Computed values

* Cs2Sb2STe2Se (P1): PBEsol computed band-gap energy 1.2 eV
* K2AlH5 (P4/mmm): PBEsol computed band-gap energy 2.1 eV
* BaCaBeSb2 (Cmc21), at 1 GPa: r²SCAN computed band-gap energy 0.4 eV
* CaLaIr intermetallic (P3m1): r²SCAN computed band-gap energy 0.0 eV